DFT results

compound & symmetry & system & functional & result \\
\hline
Ta2W3Mo2 intermetallic & C2/m & neutral N at an interstitial site, 28-atom cell & DFT (PBEsol) & density of states within about 0.4 eV of the Fermi level 0.524 states/eV per atom \\
hafnium vanadium molybdenum oxide (HfV2MoO10) & Pmn21 & substitutional Sn impurity at the vanadium site (site 2 of 2), 1 in 4 & DFT (PBEsol) & substitution energy 6.18 eV \\